Formula, Space group, Case, Theory, Result
monoclinic Mo1 Nb1 S4, "Cm, #8", -, r2SCAN+D3(BJ), mean distance from S to its 3 nearest neighbours 2.432 Å
monoclinic Cs1 Lu1 S1 Se1, "P2/m, #10", 1:1 superlattice, r2SCAN, mean distance from S to its 3 nearest neighbours 2.750 Å; mean distance from Se to its 3 nearest neighbours 2.819 Å